compound, space group, system, theory, remark, result
amorphous Al2O3 film on amorphous InGaZnO4, -, O atom (bonded to 4 Al at 1.85 to 1.98 Å; 4.0 Å from the defect's centre; 1.1 Å into the amorphous Al2O3 from the interface) at an O vacancy (charge +2; 5.1 Å into the amorphous Al2O3 from the interface) in a stack, r²SCAN ΔSCF on HSE06 geometries, atoms' shifts narrowly missed their lab check; one small model of the interface; includes a wider rearrangement of the stack; not converged with the cell's size, O 1s chemical shift from the average binding energy in the bulk-like region of the amorphous Al2O3 in the absence of the defect 1.79 eV
ZrSi2, Cmcm, "vacancy-assisted Au migration, on Si's site, paired with a Si vacancy, axes c < a < b", DFT (r2SCAN), not checked against measurements; activation energies built on it missed their lab check, "diffusion barrier along [100] 1.41 eV; upper-bound migration barrier for diffusion in the (010) plane 1.43 eV; upper-bound activation energy for migration in three dimensions 2.37 eV; E_saddle,max (solute hops) − E_min (solute–vacancy pair) 1.36 eV"
amorphous phase of Zn2SiO4, -, "reaction Zn-O + H2 → Zn-H + H-O of one molecule with one Zn-O bond, reacting bond 2.01 Å, picked for a low product, attacked Zn CN(O) = 5, leaving O CN = 1 Si + 2 Zn, angles to the bond 95°/140°", rev-vdW-DF2 on r²SCAN+rVV10 geometries, not checked against measurements; a learned potential made the glass; the search is unsure in glasses with a metal, energy of the pre-reaction complex relative to the gas-phase molecule and the bare glass -0.04 eV
reaction CH3OH* → CH3* + OH* on Ir(211) precovered with 1.6 (MeCp) per nm², -, cell cross-section 1.82 nm^2, harmonic transition-state theory on r²SCAN+rVV10//rev-vdW-DF2, "the same calculation in rev-vdW-DF2 missed its lab check on clean surfaces' barriers; a lower path, on which other bonds change too, may exist", "decadic logarithm of the forward rate coefficient in s⁻¹ at 200 °C -2.7; decadic logarithm of the forward rate coefficient in s⁻¹ at 300 °C 0.1; decadic logarithm of the forward rate coefficient in s⁻¹ at 400 °C 2.0; log10 of the site-normalized backward rate constant in s⁻¹ at unit coverages, 300 °C -12.4; common logarithm of the reaction probability per surface collision from the gas phase at 300 °C, layer blocking not included -8.3"
W, Pm-3n, Be interstitial migration, RPBE on r²SCAN geometries, not checked against measurements, dissolution energy of Be at the rate-limiting saddle point (reference: bulk beryllium) 3.77 eV
"a-InGaZnO4 (low density, 5.24 g/cc)", -, "O atom (neighbours Zn at 2.06 Å (which has 4 O), In at 2.16 Å (5 O), In at 2.21 Å (3 O), In at 2.22 Å (5 O); 3.08 Å from the defect) at an O vacancy holding one H (charge 0; as H on metal; the missing O was bonded to 2 In and 1 Ga; nearest metals Ga at 1.9 Å, In at 2.3 Å, In at 2.4 Å, In at 2.9 Å and Ga at 3.2 Å)", LAK on r²SCAN geometries, a learned potential made the glass; this form is never the stable one in HSE06, integrated s spin density within the atom's PAW sphere 0.013 electrons; p contribution to the atom's net spin in its projector augmented-wave (PAW) sphere 0.079 electrons
HfSiO4, I41/amd, "P on Si's site next to Y on Hf's site, charge 0", DFT (r2SCAN), such values missed their lab check, "initial-state O 1s core-level shift (CLS) in binding energy vs. pristine bulk, mean over 2 atoms 4.5 Å from the defect centre 0.07 eV"
"Ge(110), with one H on each top Ge atom", -, "etch step (*Ge)(*GeH)2Ge(OH) + H2O(g) → (*GeH)2Ge(OH)2 + *GeH (H2O breaking the Ge-Ge back bond), 1.36 nm² cell", HSE06-D3(BJ)//r²SCAN+rVV10 with a ωB97M-V cluster correction, r2SCAN+rVV10 missed its lab check on barriers; a higher saddle may lie on the way; the saddle covers only part of the step, activation energy Ea with respect to the adsorbed reactant state 1.65 eV; TS energy relative to isolated reactants 1.30 eV; reverse activation energy 0.96 eV
In2O3 (amorphous), -, "In atom (bonded to 5 O at 2.05 to 2.26 Å), pristine, quenched model 5", HSE06 on r²SCAN geometries, "such values missed their lab check, which had only other elements; a learned potential made the glass", ¹¹⁵In quadrupolar coupling constant C_Q 219 MHz
alpha-Al2O3, R-3c, "Ni incorporated on the Al sublattice (Ni(Al)), net charge -1, spin quantum number 1, approx. C3 local symmetry", PBEsol on HSE06 geometries, -, spin population summed over all Al atoms 0.01 electrons; spin population summed over all Ni atoms 1.55 electrons; spin population summed over all O atoms 0.44 electrons
otherwise clean (110) surface of GaAs subjected to −1.5% strain in the surface plane, -, "reaction H* + H* → H2(g) (recombinative desorption) at two bonded surface atoms (Ga-H and As-H), periodic surface cell, 1.31 nm²", r²SCAN+rVV10, -, "TS distance between the two H atoms that become bonded 1.18 Å; R(Ga-H) in the transition-state geometry, bond broken 1.67 Å; R(As-H) in the transition-state geometry, bond broken 1.81 Å; lower bound on the imaginary vibrational wavenumber of the transition state 1096 cm⁻¹"
oxygen interstitial near the heterointerface of an amorphous HfO2 film on amorphous In2O3, -, "layer: amorphous HfO2, distance from interface 2: 0.3 Å, bonded atoms: 1 Hf + 2 O (charge +2), 3 Hf (charge -2)", hybrid DFT (HSE06), one site in one model; a metastable level; the glass itself may hold the carrier; this method missed its lab check; includes rebonding, "vertical CTL (+1 → 0) referenced to the VBM of a-In2O3 2.32 eV; E_relax after vertical transition (+1 → 0) 1.99 eV; mass-weighted atomic displacement on charge capture or emission, ΔQ (+1/0) 13.3 amu^½ Å"
AlF3 on the Al-terminated (100) surface of NiAl, -, -, detailed balance with unit sticking on r²SCAN+rVV10//rev-vdW-DF2, the same calculation in rev-vdW-DF2 missed its lab check on binding energies, "desorption rate constant at 200 °C, log10(k/s⁻¹) -15.8; desorption rate constant at 300 °C, log10(k/s⁻¹) -10.1; desorption rate constant at 400 °C, log10(k/s⁻¹) -6.2"
amorphous ternary oxide containing indium and gallium in a mole ratio of 1 to 5, -, "Ga atom (bonded to 5 O; 3.85 Å from the defect) at interstitial H (charge -1; as H on metal; nearest metals Ga at 1.5 Å, Ga at 3.0 Å, Ga at 3.0 Å, Ga at 3.2 Å and Ga at 3.3 Å)", HSE06 on r²SCAN geometries, such values missed their lab check; a learned potential made the glass; usually not the lowest form at this charge, NQCC C_Q for Ga-71 -16.9 MHz
MgZnSe2, P-4m2, "Nb on Mg's site, an ordered alloy", r²SCAN+rVV10 with HSE06 band edges, such peaks were too low in GaN, PL band maximum ħω_max for radiative capture of a CBM electron in charge state +2 1.71 eV
self-adsorbed atomic Rh on Rh(100), -, cell cross-section 1.16 nm^2, RPBE//rev-vdW-DF2, not checked against measurements; lies above a mixture of thinner and denser layers in rev-vdW-DF2, "average formation energy per adsorbate at a coverage of 3.4 nm⁻², relative to bulk Rh 0.29 eV; average formation energy per adsorbate at a coverage of 5.2 nm⁻², relative to bulk Rh 0.29 eV; average formation energy per adsorbate at a coverage of 6.9 nm⁻², relative to bulk Rh 0.17 eV; average formation energy per adsorbate at a coverage of 8.6 nm⁻², relative to bulk Rh 0.16 eV; average formation energy per adsorbate at a coverage of 10.3 nm⁻², relative to bulk Rh 0.11 eV; average formation energy per adsorbate at a coverage of 12.0 nm⁻², relative to bulk Rh 0.07 eV"
hexagonal La2O3(0001) hydroxylated to 10.0 OH groups/nm², -, "surface O atom (bonded to H and 2 La, and to Zr of the adsorbate; 0.2 Å above the adsorbate-free surface's top heavy atom) beside the adsorbed product of the step O-Zr(NEtMe)3* + H2O → O-Zr(NEtMe)2(OH)* + HNEtMe (earlier: Zr(NEtMe)4 binds at O-H and loses NEtMe as HNEtMe), areal coverage of 0.83 per square nanometer", r²SCAN ΔSCF on r²SCAN+rVV10 geometries, "its lab check passed, but had no case like this; one of several forms of this termination; the surface is metastable, as it has a lower form; the substrate's O line converged slowly; the product may have lower forms", "O 1s CLS in the initial-state approximation, relative to the substrate peak 1.62 eV"
Pb2ZrTiO6, R3m, "Mn on Ti's site, in the growth that favours it most, with chemical potentials relative to the elements of -2.02 eV for Mn and -5.74 eV for Ti", r²SCAN with HSE06 band edges, a lower state may be missing; not checked against measurements, "E_f(q = +3, EF = E_VBM) 0.35 eV"
amorphous In-Zn oxide (In:Zn = 2:1), -, "O atom (bonded to 4 Zn; 2.40 Å from the defect) at interstitial H (charge +1; as a hydroxyl; nearest metals Zn at 2.4 Å, In at 2.5 Å, Zn at 2.5 Å, In at 2.9 Å and Zn at 3.1 Å)", DFT (r2SCAN), "not checked against measurements; a learned potential made the glass; without the cell's charged background, about 0.2 eV higher per unit of positive charge; with the core hole its sign may differ", initial-state oxygen 1s core-electron binding energy minus its mean value in the film without defects -0.05 eV; initial-state chemical shift of the O 1s XPS binding energy from the same atom's defect-free value 0.06 eV
ScAl, Pm-3m, "Fe on Al's site, rich limits set by the pure elements or spontaneous vacancies, ignoring other compounds", DFT (r2SCAN), not checked against measurements, "solution energy of Fe under Sc-rich conditions, relative to bulk Fe -0.35 eV; solution energy of Fe under Al-rich conditions, relative to bulk Fe 0.64 eV"
NiSi2, Fm-3m, "Ca impurity, chemical-potential range limited by precipitation of the pure elements or by vacancies forming spontaneously, without other compounds as competing phases", DFT (r2SCAN), this method missed its lab check, "Q (V_Si mechanism, equilibrium, Ni-rich, from the most stable site) 0.77 eV; equilibrium Ea for Si-vacancy-assisted diffusion from the ground-state site, Si-rich 0.94 eV"
"SiH3N(CH3)2_ad → N(CH3)2_ad + SiH3_ad on Co-precovered CoSi2(111) (Si-term., 5.4 Co_ad/nm²)", -, cell cross-section 1.12 nm^2, r²SCAN+rVV10//rev-vdW-DF2, the same calculation in rev-vdW-DF2 missed its lab check on clean surfaces' barriers; may include the slab's own magnetism, saddle-point energy with respect to the gaseous reactant -1.57 eV
wurtzite GaN, P63mc, "Ca on Ga's site next to Cd on Ga's site, charge +1, spin 3/2, about C1 symmetry, nucleus: Ga with 4 N at 1.92 to 1.96 Å, 1.96 Å from the atom with the most spin, the lower in isotropic coupling's size of 2 such", hybrid DFT (HSE06), a state with opposed spins is lower; the ground state is unsure; the isotropic part lacks core polarization, ⁶⁹Ga principal hyperfine coupling constant (smallest in magnitude) -31.5 MHz; gallium-69 hyperfine parameter along the principal axis of second-strongest coupling -32.9 MHz; ⁶⁹Ga principal hyperfine coupling constant (largest in magnitude) -33.6 MHz
AlN, -, "pair made of Y incorporated on the Al sublattice and Sc incorporated on the Al sublattice (Y(Al)–Sc(Al)), charge 0, atom: Sc with 5 N at 2.03 to 2.82 Å, part of the defect", HSE06 ΔSCF on r²SCAN geometries, "such values missed their lab check, which had only other elements", Sc 2p BE shift referenced to the scandium-on-aluminum defect with charge 0 -0.15 eV